Computed values

amorphous HfO₂ slab bearing 6.7 OH per square nanometer of surface, band of the bend of OH bonded to two Hf (the 3rd highest in wavenumber of 5 such; 2 modes per cell) at the reacting site after the step O-H* + O-HfCl3* → (O)2HfCl2* + HCl (earlier: HfCl4 binds at O-H and loses Cl as HCl), A_cell = 1.2 nm² | r2SCAN+rVV10 (remark: not checked against measurements; one small patch, and a learned potential made the glass; the product may have lower forms) | surface-normal component of the infrared intensity per cell 11 km/mol
α-cristobalite SiO2(101) with 4.9 single silanols per nm², band of the torsion of OH bonded to Si (one mode per cell) at the reacting site before the step O-HfBr3* + H2S → O-HfBr2(SH)* + HBr (earlier: HfBr4 binds at O-H and loses Br as HBr), 1.6 nm² cell | DFT-PBEsol (remark: such values missed their lab check in r2SCAN+rVV10) | harmonic frequency 512 cm-1